Simulation summary

When a regular C-C bond with added NH near the interface of SiO2 on the polar faces of 4H-SiC (model 4) (1.1 Å from the SiO₂/4H-SiC(0001) Si-face interface (interface 1), on the 4H-SiC side) is calculated with r2SCAN meta-GGA (remark: one site in one model; a lower structure may be missing; the defect moves or rebonds away from this site; not checked against measurements), the passivation reaction energy (negative if exothermic) exchanging atoms with N2 molecules and H2 molecules (Fermi level at mid-gap of 4H-SiC) is -0.01 eV and the passivation reaction energy (negative if exothermic) from NH3, releasing H2 (Fermi level at mid-gap of 4H-SiC) is 0.98 eV.